Simulation summary

tetragonal Ca2Pt5InAl2 (space group P4/mbm, tetragonal)
functional: DFT-r2SCAN
Pt 5d orbital occupancy per atom: 9.2
Pt 5d-band center vs. EF (occupied states): -3.66 eV
In 5s orbital occupancy per atom: 1.2
In 5s-band center vs. EF (occupied states): -6.31 eV
In 5p orbital occupancy per atom: 2.4
In 5p-band center vs. EF (occupied states): -3.51 eV

triclinic C16H12BrNO3 (space group P-1, triclinic)
functional: r²SCAN+rVV10
N 2p orbital occupancy per atom: 3.6
N 2p-band center vs. VBM (occupied states): -6.13 eV
Br 4p orbital occupancy per atom: 5.0
Br 4p-band center vs. VBM (occupied states): -2.56 eV

rhombohedral Mg3IrZn8 (space group R3m, rhombohedral)
functional: DFT-r2SCAN
Ir 5d orbital occupancy per atom: 8.6
Ir 5d-band center vs. EF (occupied states): -2.37 eV
Zn 3d orbital occupancy per atom: 10
Zn 3d-band center vs. EF (occupied states): -8.08 eV

monoclinic Sc6As2TeS3 (space group C2/m, monoclinic)
functional: DFT-r2SCAN
Te 5s orbital occupancy per atom: 1.7
Te 5s-band center vs. EF (occupied states): -12.77 eV
Te 5p orbital occupancy per atom: 4.6
Te 5p-band center vs. EF (occupied states): -4.28 eV
S 3p orbital occupancy per atom: 4.8
S 3p-band center vs. EF (occupied states): -5.52 eV

monoclinic TlYTe2O8 (space group C2/c, monoclinic)
functional: DFT-r2SCAN
Te 5s orbital occupancy per atom: 0.7
Te 5s-band center vs. VBM (occupied states): -10.25 eV
Te 5p orbital occupancy per atom: 1.3
Te 5p-band center vs. VBM (occupied states): -6.05 eV
O 2p orbital occupancy per atom: 5.0
O 2p-band center vs. VBM (occupied states): -3.01 eV

LaYScMg (space group F-43m)
functional: DFT-r2SCAN
La 5d orbital occupancy per atom: 2.9
La 5d-band center vs. EF (occupied states): -1.20 eV
La 4f orbital occupancy per atom: 0.1
La 4f-band center vs. EF (occupied states): -0.55 eV
Y 4d orbital occupancy per atom: 2.2
Y 4d-band center vs. EF (occupied states): -0.98 eV

cubic KSrYWO6 (space group F-43m, cubic)
functional: DFT-r2SCAN
K 3p orbital occupancy per atom: 6.0
K 3p-band center vs. VBM (occupied states): -11.53 eV
Y 4d orbital occupancy per atom: 1.3
Y 4d-band center vs. VBM (occupied states): -2.67 eV
W 5d orbital occupancy per atom: 3.0
W 5d-band center vs. VBM (occupied states): -4.13 eV

Ba2MgWN4 (space group Pmmn)
functional: DFT-r2SCAN
Ba 5p orbital occupancy per atom: 6.0
Ba 5p-band center vs. VBM (occupied states): -12.17 eV
W 5d orbital occupancy per atom: 3.7
W 5d-band center vs. VBM (occupied states): -3.50 eV
N 2p orbital occupancy per atom: 4.5
N 2p-band center vs. VBM (occupied states): -2.14 eV

rhombohedral K4Ac3PuO8 (space group R-3m, rhombohedral)
functional: r²SCAN+U
K 3p orbital occupancy per atom: 5.9
K 3p-band center vs. VBM (occupied states): -14.77 eV
Ac 6d orbital occupancy per atom: 1.1
Ac 6d-band center vs. VBM (occupied states): -3.58 eV
Ac 5f orbital occupancy per atom: 0.4
Ac 5f-band center vs. VBM (occupied states): -3.03 eV

rhombohedral ScHf2NbCo8 (space group R3m, rhombohedral)
functional: DFT-r2SCAN
Sc 3d orbital occupancy per atom: 2.0
Sc 3d-band center vs. EF (occupied states): -2.34 eV
Hf 5d orbital occupancy per atom: 3.2
Hf 5d-band center vs. EF (occupied states): -2.76 eV
Nb 4d orbital occupancy per atom: 4.4
Nb 4d-band center vs. EF (occupied states): -2.62 eV

monoclinic MnCo2Ni8 (space group C2/m, monoclinic)
functional: DFT-r2SCAN
Mn 3d orbital occupancy per atom: 5.7
Mn 3d-band center vs. EF (occupied states): -2.67 eV
Co 3d orbital occupancy per atom: 7.7
Co 3d-band center vs. EF (occupied states): -3.05 eV
Ni 3d orbital occupancy per atom: 8.8
Ni 3d-band center vs. EF (occupied states): -2.34 eV

monoclinic KEuSiS4 (space group P21/m, monoclinic)
functional: DFT-r2SCAN
K 3p orbital occupancy per atom: 6.0
K 3p-band center vs. EF (occupied states): -12.97 eV
Eu 5d orbital occupancy per atom: 1.6
Eu 4f orbital occupancy per atom: 6.5
Eu 4f-band center vs. EF (occupied states): -0.85 eV
Si 3p orbital occupancy per atom: 2.2

hexagonal TiCoGa (space group P-62m, hexagonal)
functional: DFT-r2SCAN
Ti 3d orbital occupancy per atom: 2.9
Ti 3d-band center vs. EF (occupied states): -1.82 eV
Co 3d orbital occupancy per atom: 7.9
Co 3d-band center vs. EF (occupied states): -1.78 eV
Ga 4s orbital occupancy per atom: 1.2
Ga 4s-band center vs. EF (occupied states): -6.96 eV

hexagonal LaMg5 (space group P6/mmm, hexagonal)
functional: DFT-r2SCAN
La 5d orbital occupancy per atom: 2.9
La 5d-band center vs. EF (occupied states): -1.23 eV
La 4f orbital occupancy per atom: 0.1
La 4f-band center vs. EF (occupied states): -0.80 eV

tetragonal Ca2MgPN (space group P4/mmm, tetragonal)
functional: DFT-r2SCAN
P 3p orbital occupancy per atom: 4.9
P 3p-band center vs. VBM (occupied states): -1.85 eV
N 2p orbital occupancy per atom: 5.0
N 2p-band center vs. VBM (occupied states): -2.41 eV

orthorhombic Sc6PtCu5 (space group Cmmm, orthorhombic)
functional: DFT-r2SCAN
Sc 3d orbital occupancy per atom: 1.9
Sc 3d-band center vs. EF (occupied states): -2.07 eV
Pt 5d orbital occupancy per atom: 9.0
Pt 5d-band center vs. EF (occupied states): -4.00 eV
Cu 3d orbital occupancy per atom: 9.7
Cu 3d-band center vs. EF (occupied states): -3.32 eV